Task: estimate the EAM (force field) result for NiPd2Fe (P4/mmm).
Answer: bulk modulus 168 GPa

Q: What does DFT (PBEsol) give for BiTaO4 (Cmc21)?
A: The bulk modulus is 81 GPa.

Task: estimate the DFT (PBEsol) result for SrSiS3 (Pm-3m).
Answer: bulk modulus 77 GPa

Task: estimate the PET-MAD-S 1.6 (machine-learned potential) result for Ag4TiGeSe2Te4 (Cm).
Answer: bulk modulus 45 GPa

Q: What does rev-vdW-DF2 give for GeSb4Se7 (P-3m1)?
A: The bulk modulus is 41 GPa.

Task: estimate the MACE-MPA-0 (machine-learned potential) result for LiNbS3 (R-3).
Answer: bulk modulus 31 GPa

Q: What does DFT (PBEsol) give for Zr2V4TaMoGe4 (I4mm) (lattice fixed to that of Zr2Ti4TaMoGe4)?
A: The bulk modulus is 138 GPa.

Q: What does DFT (PBEsol) give for TiV2AlC2 (P63/mmc)?
A: The bulk modulus is 200 GPa.

Q: What does MACE-MPA-0 (machine-learned potential) give for SnB2TiO6 (R-3)?
A: The bulk modulus is 114 GPa.

Task: estimate the DFT (PBEsol) result for HfPdNiGa (F-43m).
Answer: bulk modulus 176 GPa

Task: estimate the DFT (PBEsol) result for Cu7Ag (Fm-3m).
Answer: bulk modulus 156 GPa

Task: estimate the PET-OMat-S (machine-learned potential) result for BaCeGe2 (Cmcm).
Answer: bulk modulus 39 GPa

Q: What does rev-vdW-DF2 give for Li2HfBr6 (P-31m)?
A: The bulk modulus is 16 GPa.

Q: What does MACE-MPA-0+D3(BJ) (machine-learned potential) give for diphosphorus triselenide (P2Se3) (P-3m1)?
A: The bulk modulus is 46 GPa.

Task: estimate the EAM (force field) result for CoPt2Pd (P4/mmm).
Answer: bulk modulus 252 GPa

Task: estimate the MACE-MPA-0 (machine-learned potential) result for Hf6AlGaP (P-6).
Answer: bulk modulus 127 GPa

Task: estimate the MACE-MPA-0 (machine-learned potential) result for Zr2VW3 (P4/mmm).
Answer: bulk modulus 179 GPa

Q: What does GFN1-xTB (tight binding) give for Be3HgSe4 (P-43m)?
A: The bulk modulus is 74 GPa.

Q: What does MACE-MPA-0 (machine-learned potential) give for Ti3V3CN5 (P3m1)?
A: The bulk modulus is 271 GPa.

Task: estimate the DFT (r2SCAN) result for YMgAsO (P4/nmm).
Answer: bulk modulus 76 GPa

Task: estimate the DFT (r2SCAN) result for K2TlBr3 (Immm).
Answer: bulk modulus 17 GPa

Q: What does PET-MAD-S 1.6+D3(BJ) (machine-learned potential) give for Mg2Cd3SSe4 (Imm2)?
A: The bulk modulus is 52 GPa.

Q: What does rVV10 give for C6H5BrN2 (P-1)?
A: The bulk modulus is 13 GPa.

Task: estimate the EAM (force field) result for Ta2Co9Ni (P4/mmm).
Answer: bulk modulus 201 GPa

Task: estimate the hybrid DFT (HSE06) result for ScCuS2 (R-3m).
Answer: bulk modulus 68 GPa

Q: What does MACE-MPA-0+D3(BJ) (machine-learned potential) give for CuZnInSe3 (Cm)?
A: The bulk modulus is 62 GPa.

Task: estimate the N12 result for Sr6SnO8 (Fm-3m).
Answer: bulk modulus 91 GPa

Task: estimate the MACE-MPA-0 (machine-learned potential) result for Ru3RhCo3 (R3m).
Answer: bulk modulus 254 GPa

Q: What does hybrid DFT (HSE06) give for YCuC (P42/mmc)?
A: The bulk modulus is 120 GPa.

Q: What does PET-OMat-S (machine-learned potential) give for AGSe (AgGaSe2) (P-4m2)?
A: The bulk modulus is 50 GPa.
Measurements on AgGaSe2 (chalcopyrite, I-42d) find a bulk modulus of 59.8 GPa.

Q: What does PET-OMat-S (machine-learned potential) give for Ce4CuPt3In2 (Amm2)?
A: The bulk modulus is 85 GPa.

Task: estimate the DFT (PBEsol) result for ScTiFe2C (P4/mmm).
Answer: bulk modulus 197 GPa